First-principles data

compound  symmetry  case  theory  remark  ⁶⁹Ga isotropic hyperfine coupling [MHz]  anisotropic part (A∥ − a_iso)/2 of the ⁶⁹Ga hyperfine interaction [MHz]
hexagonal GaN  -  Sn_Ga–Vac_Ga complex, charge -1, spin 1/2, about C1 symmetry, nucleus: Ga with 4 N at 1.92 to 1.95 Å, 1.93 Å from the atom with the most spin  HSE06  the isotropic part lacks core polarization  -97.2  3.20
β-Ga2O3  C2/m  Mg on Ga's site, charge +1, spin 1, on the Ga site with 6 O at a mean 2.00 Å, about C1 symmetry, nucleus: Ga with 4 O at 1.81 to 1.90 Å, 4.58 Å from the atom with the most spin  DD-PBE0 on HSE06 geometries  the isotropic part lacks core polarization  -27.6  -0.35
InGaZnO4  P2/m  Zn on Ga's site next to Zn on Ga's site, Ga and Zn ordered in rows, charge -1, spin 1/2, about Cs symmetry, nucleus: Ga with 5 O at 1.88 to 2.03 Å, 4.0 Å from the atom with the most spin, mean of 2 alike  PBEsol on HSE06 geometries  the isotropic part lacks core polarization  -6.79  0.49